DFT results

| Formula | Case | Theory | Remark | Result |
|---|---|---|---|---|
| β-Si3N4(0001) with 6.0 F and 6.0 NH per nm² | etch step (*N)2(*NH)SiF + HF(g) → (*N)2SiF2···*NH2 (HF adding across the Si-N back bond (to *NH)), 1.50 nm² cell | HSE06-D3(BJ)//r2SCAN+rVV10 | not checked against measurements | adsorption energy E_ads before reaction (negative = exothermic) -0.19 eV; E_rxn (product minus isolated reactants) 0.32 eV |
| amorphous HfO2 at zero adsorbate coverage | etch step *Hf + *OH + HBr(g) → *Hf-Br + H2O(g) (HBr turning OH into H2O; once the site has reacted with 1 HBr), 1.19 nm² cell | rev-vdW-DF2//r2SCAN+rVV10 | not checked against measurements; one patch of a glass that a learned potential made | E_ads before reaction (negative = bound) -0.61 eV; energy of reaction between the separated reactants and the separated products 0.95 eV; ΔE_rxn (separated reactants → separated products, most favourable site found) 0.45 eV; ΔE from separated reactants to adsorbed products, prior to desorption 0.22 eV |
| Si(001)-(2×1) with SB steps having rebonded edges and H passivation away from the reaction site | reaction Ge2H6(g) → GeH3* + GeH3* (dissociative adsorption) at two neighbouring rebonded atoms at a step's foot (bare Si and bare Si), 4.73 nm² cell | RPBE//r2SCAN+rVV10 | not checked against measurements | E_ads before reaction (negative = bound) 0.07 eV; ΔE_rxn from the separated reactants to the product, at the most favourable site found -2.09 eV |
| amorphous SiO2 with 4.1 OH/nm² | reaction O-H* + SiCl4 → O-SiCl3* + HCl (first ligand exchange), 1.45 nm² cell | ωB97M-V//r2SCAN+rVV10 with a CCSD(T) cluster correction | not checked against measurements; one patch of a glass that a learned potential made | E_ads before reaction (negative = bound) -0.64 eV; E(separated products) − E(separated reactants) -0.43 eV; energy of the adsorbed products relative to the separated reactants, before desorption -0.72 eV; desorption energy of the volatile product 0.29 eV |
| AlN(10-10) slab whose top Al atoms each carry one NH2 and whose top N atoms each carry one H | reaction N-AlMeCl* + NH2 → N-AlCl(CH2)* + NH3 (hydrogen abstraction by a radical; following N-H* + AlMe2Cl → N-AlMeCl* + CH4; the grafted Al is bonded to one N and one NH2 of the surface), 0.93 nm² cell | r2SCAN+rVV10 | not checked against measurements; no other adsorption site was searched | adsorption energy E_ads of the reactant (negative = exothermic) -0.23 eV |
| otherwise H-covered Ge(110) | reaction GeH4(g) → GeH3* + H* (dissociative adsorption) at two bonded surface atoms (bare Ge and bare Ge), 1.36 nm² cell | HSE06-D3(BJ)//r2SCAN+rVV10 with a ωB97M-V cluster correction | not checked against measurements | E_ads before reaction (negative = bound) -0.39 eV; energy change on going from the separated reactants to the product -1.87 eV |
| α-AlF3(01-12), 5c site | ligand transfer F* + AlCl3 → Cl* + AlFCl2, which hands Cl to a top Al atom (originally bonded to 5 F), 1.92 nm² cell | HSE06-D3(BJ)//r2SCAN+rVV10 | not checked against measurements | E_ads before reaction (negative = bound) -2.70 eV |
| clean InP(001)-(2×4) with surface heterodimers | reaction SiH4(g) → SiH3* + H* (dissociative adsorption; SiH3 goes to the P atom and H to the In atom) at the two atoms of one dimer (bare In and bare P), 2.77 nm² cell | RPBE//r2SCAN+rVV10 | not checked against measurements | E_ads before reaction (negative = bound) 0.06 eV; energy change on going from the separated reactants to the product -0.26 eV |